Calculated properties

## Hg6Se4TeS (C222, #21)
r2SCAN+rVV10 results
remark: doubtful: it includes the strain energy of another functional's geometry
enthalpy of formation: -0.2 eV/atom